Calculated properties

Ga5N2P3 [Imm2] was studied in MACE-MPA-0 (machine-learned potential), where its lowest optical phonon frequency at Γ (imaginary shown as negative) equals 76.78 cm-1. A neutral Si vacancy (VSi) in Li4Sr3Si2N6 [C2/m] (45-atom supercell) was studied in PBEsol+SOC (remark: doubtful: the moment doesn't fit the electron count, so bands are partly filled on this k-mesh), where its total spin magnetic moment of the cell equals 3.524 μB, its max. atomic spin moment m_s equals 0.585 μB and its largest orbital moment magnitude on any atom equals 0.001 μB. magnesium beryllium lead arsenide (MgBePb2As4) [I-4] was studied in DFT (PBEsol), where its Hill shear modulus equals 23.44 GPa, its polycrystalline Young's modulus (Hill) equals 61.26 GPa, its second-order elastic constant C11 equals 69.80 GPa, its second-order elastic constant C12 equals 43.61 GPa, its second-order elastic constant C13 equals 42.02 GPa and its second-order elastic constant C33 equals 81.01 GPa. A (001) slab of V-Cr compound VCr3 [Cmcm] (film thickness 8.1 Å) was studied in HSE06 hybrid DFT (remark: doubtful: it includes the strain energy of another functional's geometry), where its surface energy equals 3.62 J m-2. Within DFT (PBEsol), Rb3K3Pd3SiC5 [P31m] (intermediate pair configuration) (remark: doubtful) is found to have an energy of the pair relative to the two isolated defects of 1.029 eV. Within r2SCAN+rVV10, a (111) slab of uranium silicide (USi3) [Pm-3m] (film thickness 11.5 Å) is found to have a D(E) averaged from about 0.2 eV below to about 0.2 eV above E_F of 0.927 states/eV per atom. An isolated sheet of Sn2TeS6 [P-31m] (1-layer) was studied in rVV10, where its calculated direct band gap equals 1.636 eV. Within HSE06 hybrid DFT, a (11-20) slab of Sr-Cu-Bi compound SrCuBi [P-6m2] (film thickness 9.1 Å) is found to have an electron affinity of 3.08 eV.